DD-r²SCAN gives a F dopant on an O site adjacent to an interstitial H atom in rhombohedral perovskite LaAlO₃ (global-minimum configuration found for each charge state) (remark: rough, as the host's stress is far from linear; the pair may not be bound; not checked against measurements) a dε(+2/0)/dP, referenced to the VBM of 11 meV/GPa and a pressure dependence of the (+2/0) level depth below E_C, d(E_C − E_T)/dP of -20 meV/GPa.